Simulation summary

Compound & Space group & Case & Functional & Density of states within about 0.2 eV of the Fermi level [states/eV per atom] \\
\hline
hexagonal Ta2BP & P63/mmc, no. 194 & (11-20)-oriented surface, film thickness 5.0 Å & DFT-PBEsol & 0.502 \\